Mn3Co8Si5 (space group Pm-3m) | r²SCAN | mean atoms-in-molecules (AIM) charge on Mn 0.64 e | mean atoms-in-molecules (AIM) charge on Co -0.42 e | mean atoms-in-molecules (AIM) charge on Si 0.28 e
F$_{7}$InMgNa$_{2}$ (space group Pnma) | r²SCAN | mean atoms-in-molecules (AIM) charge on Na 0.91 e | mean atoms-in-molecules (AIM) charge on Mg 1.79 e | mean atoms-in-molecules (AIM) charge on In 2.21 e | mean atoms-in-molecules (AIM) charge on F -0.83 e